DFT results

compound & symmetry & system & functional & remark & result \\
\hline
CdZn5Te3Se3 & #8 & - & PET-OMAD-S (machine-learned potential) & - & VRH shear modulus G 22.95 GPa; Young's modulus (Voigt–Reuss–Hill average) 60.16 GPa; largest normal-mode wavenumber at the simulation cell's Brillouin-zone center 216.9 cm-1; VRH Poisson's ratio 0.311; longitudinal acoustic velocity (polycrystalline average) 3.857 km/s; polycrystalline transverse sound velocity 2.021 km/s \\
h-MgO & #194 & - & GGA-PBE & - & lattice parameter a 3.517 Å; c lattice constant 4.230 Å \\
Ge5Si & #156 & - & GGA-PBE & - & lattice parameter a 4.043 Å; c lattice constant 9.865 Å \\
NbSbO5 & #9 & neutral V_Nb, 28 atoms/cell & GGA-PBE & doubtful & largest atomic spin magnetic moment 1.201 Bohr magnetons \\
CsLuAsBr & #187 & neutral O_i, 32 atoms/cell & BLYP & doubtful: the moment doesn't fit the electron count, so bands are partly filled on this k-mesh & calculated width of the largest electronic gap close to E_F 1.243 eV; calculated E_LUMO − E_HOMO 0.000 eV \\
In3Al2GaN6 & #8 & - & PBE+D3(BJ) & - & electron effective mass 0.14 mₑ \\
ordered Ga0.25Al0.75P0.5As0.5 & #6 & Sn_Ga, 1 out of 4 & GGA-PBEsol & doubtful & total magnetization of the cell 0.128 Bohr magnetons; largest atomic spin magnetic moment 0.023 Bohr magnetons \\
pyrite-type OsSe2 & - & (0 0 1) surface plane, slab thickness = 5.9 Å & GGA-PBEsol & - & calculated minimum direct energy gap 0.221 eV \\
NiPO3 & #12 & atomically thin sheet, 2L & HSEsol & not the ground state; doubtful: the step to a band edge, which was taken from another method's bands, may not hold here & calculated band gap 3.47 eV \\
TaW2Ge2Si4 & #8 & - & MACE-MPA-0 (machine-learned potential) & - & bulk elastic modulus 227 GPa \\
InGaAlN3 & #156 & Zn_Ga, 1 out of 4 & GGA-PBEsol & - & lattice parameter a 3.253 Å; c lattice constant 8.114 Å; mean dopant-site bond length (CN = 4) 2.036 Å; atomic volume change ΔΩ/Ω_0 0.069 % \\
LaScO3 & #194 & (10-10) surface plane, slab thickness = 9.7 Å & GGA-PBEsol & - & surface energy 0.73 J/m² \\
CeFe2Si2 & #139 & (1 0 1) surface plane, slab thickness = 3.6 Å & LDA & doubtful & electron work function 4.88 eV \\
ordered Cd0.25Hg0.25Mg0.25Zn0.25Se & #39 & - & r²SCAN & - & hole eff. mass (directional harmonic avg.) 0.268 mₑ \\
LiMg2Pt & #225 & (1 1 0) surface plane, slab thickness = 11.3 Å & WC & doubtful: it includes the strain energy of another functional's geometry & surface energy 1.08 J/m² \\
GaAl2Sb2As & #44 & (1 0 0) surface plane, slab thickness = 10.7 Å & HSE06@PBE & - & calculated band gap 1.30 eV \\